First-principles data

- adsorbate-free Cu(111), I atom (bonded to 3 Cu of the surface) of adsorbed atomic I, coverage 1.14 per nm²: r2SCAN+rVV10 bond length I-Cu (to the surface) 2.65 Å, height above the adsorbate-free surface's top heavy atom 2.2 Å